DFT results

Crystal	Space group	Theory	ΔHf [eV atom⁻¹]
Ta5In3	Im-3m	PBEsol	0.29